DFT results

r2SCAN run on Zr₃NiP₂ (space group Pnma) finished: total magnetic moment per atom = 0.00 Bohr magnetons per atom
r2SCAN+rVV10 run on K₃Nb₆SBr₁₇ (space group C2/c) finished: cell volume per atom = 27.5 Å³ per atom